1. KRhSb (#129): r2SCAN meta-GGA magnetic moment per atom 0.1 Bohr magnetons per atom
2. NaB2H7 (#34): r2SCAN meta-GGA magnetic moment per atom 0.0 Bohr magnetons per atom
3. TiFe5Si2 (R-3m): r2SCAN+rVV10 magnetic moment per atom 0.5 Bohr magnetons per atom
4. Na2VTeO6 (#14): r2SCAN meta-GGA magnetic moment per atom 0.1 Bohr magnetons per atom
5. CdNi4O8 (#166): r2SCAN+U magnetic moment per atom 0.0 Bohr magnetons per atom
6. Ba2CaAs2 (Cmc21): DFT (PBE) magnetic moment per atom 0.0 Bohr magnetons per atom
7. dimorphite (As4S3): r2SCAN+D4 magnetic moment per atom 0.0 Bohr magnetons per atom
8. MgS2O7 (#5): DFT (PBE) magnetic moment per atom 0.0 Bohr magnetons per atom
9. RbTlPb2S3 (#2): r2SCAN+rVV10 magnetic moment per atom 0.0 Bohr magnetons per atom
10. BiOF (#9): HSE06 hybrid DFT magnetic moment per atom 0.0 Bohr magnetons per atom
11. Li2NiAlO4 (P2/c): r2SCAN+U magnetic moment per atom 0.0 Bohr magnetons per atom
12. MnFe2S4 (#227): r2SCAN+rVV10 magnetic moment per atom 0.7 Bohr magnetons per atom
13. AlHfTaO6 (P42nm): DFT (PBE) magnetic moment per atom 0.0 Bohr magnetons per atom
14. NiMn12Cl20F6 (#147): r2SCAN+U magnetic moment per atom 1.5 Bohr magnetons per atom
15. Cs2YGaBr6 (#148): r2SCAN+rVV10 magnetic moment per atom 0.0 Bohr magnetons per atom
16. RbCrH4 (#12): r2SCAN+rVV10 magnetic moment per atom 0.0 Bohr magnetons per atom
17. Hf9Re4Al (P63/mmc): r2SCAN meta-GGA magnetic moment per atom 0.0 Bohr magnetons per atom
18. BaIr2Sb2 (#139): r2SCAN+rVV10 magnetic moment per atom 0.0 Bohr magnetons per atom
19. HfAuAl (#186): r2SCAN meta-GGA magnetic moment per atom 0.0 Bohr magnetons per atom
20. BeMn4Se5 (I-4): r2SCAN+rVV10 magnetic moment per atom 0.0 Bohr magnetons per atom
21. PtXeF8 (P-1): r2SCAN+D4 magnetic moment per atom 0.0 Bohr magnetons per atom
22. LiAl3Sb2Te2 (#216): r2SCAN meta-GGA magnetic moment per atom 0.0 Bohr magnetons per atom
23. Li3Fe5O8 (C2/m): r2SCAN+U magnetic moment per atom 0.9 Bohr magnetons per atom
24. Cs3Mo2Br3Cl6 (#160): r2SCAN+U+rVV10 magnetic moment per atom 0.0 Bohr magnetons per atom
25. Na3TaS4 (#217): r2SCAN+rVV10 magnetic moment per atom 0.0 Bohr magnetons per atom
26. Tl3GaCl6 (#14): DFT (PBE) magnetic moment per atom 0.0 Bohr magnetons per atom
27. GeAsTe (#166): r2SCAN+D4 magnetic moment per atom 0.0 Bohr magnetons per atom
28. CdSnP8 (#1): r2SCAN meta-GGA magnetic moment per atom 0.0 Bohr magnetons per atom
29. orthorhombic Ca2Si (#62): r2SCAN+rVV10 magnetic moment per atom 0.0 Bohr magnetons per atom
30. Mo2MnSi2 (#127): r2SCAN meta-GGA magnetic moment per atom 0.0 Bohr magnetons per atom
31. MnGaI (#164): r2SCAN+rVV10 (remark: the magnetic order is undecided) magnetic moment per atom 0.0 Bohr magnetons per atom
32. Ta2WOs (#216): DFT (PBE) magnetic moment per atom 0.0 Bohr magnetons per atom